1. Sn substituting for Ga near the a-HfO<sub>2</sub>/a-InGa<sub>3</sub>Zn<sub>2</sub>O<sub>8</sub> interface, interface 2, depth 0.4 Å into a-InGa<sub>3</sub>Zn<sub>2</sub>O<sub>8</sub>, 4 oxygen neighbors: r2SCAN meta-GGA (remark: one site in one model; shallow levels aren't counted) Fermi-level-independent charge state in the band gap of amorphous InGa<sub>3</sub>Zn<sub>2</sub>O<sub>8</sub> 1 e